Calculated properties

AM05 gives K2La2ZrSn3O12 [I4mm] (remark: doubtful: it includes the strain energy of another functional's geometry) an energy of mixing from KLaSn2O6 and KLaZr2O6 in the P4/mmm structure of -11.68 meV/atom.